Computed values

1. Ni atom dissolved interstitially in amorphous Hf2Si2O5N2, q = 0 e, averaged over the simulation cells: DD-PBE0 on r²SCAN geometries (remark: not checked against measurements; a learned potential made the glass; an electronic state is unsure) ΔE‡ for 10 Å migration from the lowest-energy site 1.98 eV
2. reaction Rh(EtCp)(cod)* → Rh(cyclo[CH2CH2CHCHCH2CHCHCH])(EtCp)* + H* on Rh(111) precovered with 10.2 H per nm², 1.57 nm² cell, cod: 1,5-cyclooctadiene: optB88-vdW//rev-vdW-DF2 (remark: the same calculation in rev-vdW-DF2 missed its lab check on clean surfaces' barriers; any barrier to entering the layer is left out) saddle-point energy with respect to the gaseous reactant -0.91 eV